compound	space group	case	theory	remark	²⁹Si isotropic hyperfine coupling constant [MHz]	b(²⁹Si) (A∥ = a + 2b) [MHz]
3C-silicon carbide	No. 216	Ru_Si center, 3C polytype, charge +1, spin 1/2, about D2d symmetry, nucleus: Si with 4 C at 1.88 to 1.89 Å, 6.17 Å from the atom with the most spin, mean of 4 alike	r2SCAN on HSE06 geometries	the isotropic part lacks core polarization	-1.95	-0.42